Simulation summary

## gaseous WOCl4(thf)⁻, doublet, anion of: tetrachlorooxo(tetrahydrofuran)tungsten
ωB97X-D3(BJ) results
Hirshfeld charge of the tungsten atom: 0.48 e
Hirshfeld charge of the lone O atom attached to the central W atom: -0.31 e
Hirshfeld net atomic charge on each chlorine: -0.30 e
HPA charge on the THF ligand: 0.02 e
spin population (Hirshfeld) of the tungsten atom: 0.81
Hirshfeld spin on the terminal O bound directly to the central W: -0.04